Simulation summary

Q: What does LAK on r2SCAN geometries give for a Ga atom (bonded to 4 O; 3.42 Å from the defect) at interstitial H (charge -1; as a hydroxyl; nearest metals Ga at 2.3 Å, Ga at 2.6 Å, In at 2.6 Å, In at 2.9 Å and Ga at 3.1 Å) in a-InGaO (In:Ga = 1:1) (remark: such values missed their lab check; a learned potential made the glass; metals trap two of the electrons, and in HSE06 such forms are almost never as stable as charge +1; includes a lasting rearrangement of the glass)?
A: The quadrupole coupling C_Q of ⁷¹Ga is 12.3 MHz.

Q: What does r2SCAN with semicore states give for a Ga atom (bonded to 4 O at 1.82 to 1.87 Å) (the higher in coupling of 2 such) in a-GaZnO (Ga:Zn = 5:1) (melt-quench model no. 7, without defects) (remark: such values missed their lab check; a learned potential made the glass)?
A: The quadrupole coupling C_Q of ⁷¹Ga is 19.5 MHz.

Task: estimate the HSE06 on r2SCAN geometries result for a Ga atom (neighbours O at 1.84, 1.89, 1.93 and 2.20 Å; H at 1.63 Å; nearest metal Zn at 2.89 Å; 1.63 Å from the defect) at an O vacancy holding two H (charge 0; as two H on metals; the missing O was bonded to 2 In, 1 Ga and 1 Zn; nearest metals Zn at 2.1 Å, Ga at 2.1 Å, In at 2.2 Å, In at 2.3 Å and In at 3.4 Å) in a-InGaZnO (In:Ga:Zn = 5:1:3) (remark: such values missed their lab check; a learned potential made the glass).
Answer: quadrupole coupling C_Q of ⁷¹Ga 11.5 MHz and field-gradient asymmetry η 0.38

Task: estimate the r²SCAN result for a Ga atom (bonded to 4 O; 3.49 Å from the defect) at interstitial H (charge -1; as H on metal; nearest metals Zn at 1.7 Å, Zn at 1.8 Å, Ga at 3.0 Å, Ga at 3.1 Å and Ga at 3.1 Å) in amorphous Ga-Zn oxide (Ga:Zn = 1:1) (remark: such values missed their lab check; a learned potential made the glass; usually not the lowest form at this charge).
Answer: quadrupole coupling C_Q of ⁷¹Ga 13.1 MHz and field-gradient asymmetry η 0.53

Q: What does LAK on r2SCAN geometries give for a Ga atom (bonded to 4 O at 1.80 to 1.92 Å) in a-InGaO (In:Ga = 1:5) (melt-quench model no. 8, without defects) (remark: such values missed their lab check; a learned potential made the glass)?
A: The quadrupole coupling C_Q of ⁷¹Ga is 19.2 MHz.

Task: estimate the r²SCAN result for a Ga atom (bonded to 4 O; 2.49 Å from the defect) at interstitial H (charge -1; as H on metal; nearest metals Ga at 1.6 Å, Ga at 2.5 Å, Ga at 3.0 Å, Ga at 3.2 Å and Ga at 3.3 Å) in amorphous Ga₂O₃ (remark: such values missed their lab check; a learned potential made the glass; usually not the lowest form at this charge; includes a lasting rearrangement of the glass).
Answer: quadrupole coupling C_Q of ⁷¹Ga -19.3 MHz and field-gradient asymmetry η 0.20

Q: What does HSE06 on r2SCAN geometries give for a Ga atom (bonded to 4 O; 2.26 Å from the defect) at an O vacancy holding two H (charge 0; as two H on metals; the missing O was bonded to 2 Ga and 1 Zn; nearest metals Ga at 2.0 Å, Zn at 2.0 Å, Ga at 2.3 Å, Ga at 3.2 Å and Ga at 3.2 Å) in a-GaZnO (Ga:Zn = 2:1) (remark: such values missed their lab check; a learned potential made the glass)?
A: The quadrupole coupling C_Q of ⁷¹Ga is 32.7 MHz.

Q: What does LAK on r2SCAN geometries give for a Ga atom (bonded to 6 O; to 5 O without the defect; 3.86 Å from the defect) at interstitial H (charge -1; as H on metal; nearest metals Ga at 1.5 Å, Ga at 1.9 Å, Ga at 2.8 Å, In at 3.0 Å and Ga at 3.1 Å) in a-InGaO (In:Ga = 1:2) (remark: such values missed their lab check; a learned potential made the glass; usually not the lowest form at this charge)?
A: The quadrupole coupling C_Q of ⁷¹Ga is 7.9 MHz.

Task: estimate the LAK on r2SCAN geometries result for a Ga atom (bonded to 5 O at 1.83 to 2.18 Å) in amorphous In-Ga-Zn oxide (In:Ga:Zn = 1:4:1) (defect-free, quenched sample 7) (remark: such values missed their lab check; a learned potential made the glass).
Answer: quadrupole coupling C_Q of ⁷¹Ga -32.3 MHz

Q: What does HSE06 on r2SCAN geometries give for a Ga atom (with a share of the trapped electrons; neighbours O at 1.87, 1.91 and 1.93 Å; nearest metal Zn at 2.51 Å; 1.66 Å from the defect) at an O vacancy (charge 0; the missing O was bonded to 1 Ga and 3 Zn; nearest metals Zn at 1.4 Å, Ga at 1.7 Å, Zn at 1.9 Å, Zn at 2.4 Å and Zn at 3.4 Å) in a-GaZnO (Ga:Zn = 1:2) (remark: such values missed their lab check; a learned potential made the glass)?
A: The quadrupole coupling C_Q of ⁷¹Ga is -16.3 MHz and the field-gradient asymmetry η is 0.51.

Task: estimate the r²SCAN result for a Ga atom (bonded to 5 O; 3.41 Å from the defect) at an O vacancy (charge +2; the missing O was bonded to 1 In and 2 Ga; nearest metals In at 1.9 Å, Ga at 2.2 Å, Ga at 2.7 Å, Ga at 3.4 Å and Ga at 3.5 Å) in amorphous In-Ga-Zn oxide (In:Ga:Zn = 3:2:1) (remark: such values missed their lab check; a learned potential made the glass; includes a lasting rearrangement of the glass).
Answer: quadrupole coupling C_Q of ⁷¹Ga -19.2 MHz and field-gradient asymmetry η 0.51

Task: estimate the r²SCAN result for a Ga atom (bonded to 5 O; 3.38 Å from the defect) at an O vacancy holding two H (charge 0; as two H on metals; the missing O was bonded to 1 In, 2 Ga and 1 Zn; nearest metals Ga at 2.0 Å, Ga at 2.2 Å, In at 2.3 Å, Zn at 2.8 Å and Ga at 3.4 Å) in a-InGaZnO (In:Ga:Zn = 2:3:1) (remark: such values missed their lab check; a learned potential made the glass).
Answer: quadrupole coupling C_Q of ⁷¹Ga 10.8 MHz and field-gradient asymmetry η 0.62

Task: estimate the HSE06 on r2SCAN geometries result for a Ga atom (bonded to 5 O; 3.90 Å from the defect) at an O vacancy holding one H (charge +1; as H on metal; the missing O was bonded to 1 In and 2 Zn; nearest metals Zn at 1.9 Å, In at 1.9 Å, Zn at 1.9 Å, Ga at 3.5 Å and Ga at 3.7 Å) in a-InGaZnO (In:Ga:Zn = 1:2:1) (remark: such values missed their lab check; a learned potential made the glass; includes a lasting rearrangement of the glass).
Answer: quadrupole coupling C_Q of ⁷¹Ga -11.9 MHz

Task: estimate the r²SCAN result for a Ga atom (bonded to 5 O; 2.43 Å from the defect) at interstitial H (charge +1; as a hydroxyl; nearest metals Ga at 2.4 Å, Ga at 2.4 Å, Ga at 2.4 Å, In at 2.8 Å and In at 2.9 Å) in a-InGaO (In:Ga = 2:1) (remark: such values missed their lab check; a learned potential made the glass).
Answer: quadrupole coupling C_Q of ⁷¹Ga 30.9 MHz and field-gradient asymmetry η 0.62

Q: What does HSE06 on r2SCAN geometries give for a Ga atom (bonded to 4 O; 2.83 Å from the defect) at an O vacancy (charge 0; the missing O was bonded to 1 In and 2 Ga; nearest metals Ga at 1.8 Å, In at 1.8 Å, Ga at 2.8 Å, Ga at 3.3 Å and Zn at 3.3 Å) in a-InGaZnO (In:Ga:Zn = 1:3:2) (remark: such values missed their lab check; a learned potential made the glass)?
A: The quadrupole coupling C_Q of ⁷¹Ga is -13.9 MHz.

Task: estimate the r²SCAN result for a Ga atom (bonded to 4 O; 3.60 Å from the defect) at an O vacancy with one H 2.5 Å away (charge -1; as H on metal; the missing O was bonded to 1 In and 2 Zn; the metals nearest to the vacant site are Zn at 1.2 Å, In at 1.9 Å, Zn at 2.8 Å, Ga at 3.1 Å and Ga at 3.4 Å) in InGaZnO₄ (amorphous, low density, 5.24 g/cm³) (remark: such values missed their lab check; a learned potential made the glass; metals trap two of the electrons, and in HSE06 such forms are almost never as stable as charge +1).
Answer: quadrupole coupling C_Q of ⁷¹Ga 15.9 MHz and field-gradient asymmetry η 0.54